First-principles data

compound & space group & case & functional & result \\
\hline
Ge$_2$TeSe$_4$S$_2$ & #5 & -2% uniaxial strain along [010] & rVV10 & volume 24.4 A^3/atom \\
BaPbSe2 & P63/mmc & - & PBEsol & second-order elastic constant C$_{13}$ 34.30 GPa; second-order elastic constant C$_{33}$ 81.44 GPa; second-order elastic constant C$_{44}$ 32.43 GPa; Poisson's ratio ν$_H$ in the Hill approximation 0.287; longitudinal acoustic velocity (polycrystalline average) 3.379 km s⁻¹; transverse wave speed c$_T$ in a polycrystalline solid 1.846 km s⁻¹ \\
ordered Ti$_2$CS$_{0.5}$Se$_{0.5}$ & #187 & - & HSE06 & softest optical mode frequency at q = 0 (negative if unstable) 145.2 cm-1 \\
intermetallic GdAuZn$_2$Ga & #119 & - & HSE06 & softest optical mode frequency at q = 0 (negative if unstable) 51.70 cm-1 \\
B3 magnesium sulfide & - & - & HSE06 & calculated direct gap E$_g$,dir 4.551 eV \\
BaSr2Zn & P4/mmm & - & LDA & product of resistivity and electron mean free path in the ab plane 21.52 10⁻¹⁶ Ω m²; out-of-plane (c-axis) ρλ product 19.74 10⁻¹⁶ Ω m² \\
MoSnS$_4$ (molybdenum tin sulfide) & #82 & - & PBEsol & formation energy -0.30 eV per atom \\
CrZrAs$_2$ (chromium zirconium arsenide) & #164 & - & HSE06 & formation energy -0.87 eV per atom \\